Simulation summary

[PBE+D3(BJ)] GaTaTe4 (P2/m), on the lattice of GaVTe4: calculated band gap = 0.00 eV